DFT results

Task: estimate the RPBE on r2SCAN geometries result for the recoil ejection of F from the surface of clean Si(100)-p(2×2) buckled-dimer surface after addition of 6.8 F atoms per nm² (kick along the outward normal to the F atom, which has 1 F-Si bond to the surface and is outermost, 1.18 nm² cell at 0 K) (remark: the same calculation in r2SCAN missed its lab check on differences between elements' cohesive energies).
Answer: energy to remove a neutral F atom to infinity without relaxation 5.50 eV